{"formula": "rhombohedral Al2Ga4InAs7", "sg": "#160", "case": "point defect V_{As}^{0} (site 2 of 7), 42 atoms per supercell", "xc": "HSEsol", "calculated gap between filled and empty levels [eV]": 0.000, "net spin moment of the cell [μB]": 1, "largest spin moment on one atom [μB]": 0.077}